Simulation summary

[r2SCAN+rVV10] rhombohedral barium scandium tantalum selenide (Ba2ScTaSe6) [R-3m, no. 166]: enthalpy of formation = -1.73 eV/atom